PdCo3Ni3 (R3m) | DFT (PBEsol) | cell volume per atom 11.1 Å3/atom
LiRu₂P (Cmcm, no. 63) | DFT (PBEsol) | calculated band gap 0.00 eV
Ag₂ZnSnSTe₃ (Cm, no. 8), +2% biaxial strain in the (001) plane | mTASK | energy at which optical absorption first reaches 10 per micrometre 1.484 eV | power reflection coefficient at 589 nm 21.76 % | index of refraction at 589 nm 2.538 | optical constant k at λ = 589 nm 0.677 | index of refraction at 193 nm 2.056 | optical constant k at λ = 193 nm 1.803
MgLa₂N (P6₃/mmc, no. 194), on the lattice of MgSc2N | DFT (PBEsol) (remark: doubtful) | average DOS within approximately ±0.2 eV of the Fermi level 0.989 states/eV per atom